r2SCAN+rVV10 gives a surface Mo atom (bonded to 10 Mo, and to C, O and S of the adsorbate; 0.1 Å above the adsorbate-free surface's top heavy atom) beside intact adsorbed COS on bare Mo(110) (coverage 0.89 per nm²) (remark: partly dissociated, with a bond stretched by over 18%; at best metastable, as a reacted form is lower) a length of the shortest molybdenum–molybdenum bond of 2.70 Å, a largest bonded Mo–Mo distance of 3.16 Å, an interatomic distance of the Mo-C bond (substrate to adsorbate) of 2.18 Å, an interatomic distance of the Mo-O bond (substrate to adsorbate) of 2.28 Å and an interatomic distance of the Mo-S bond (substrate to adsorbate) of 2.50 Å.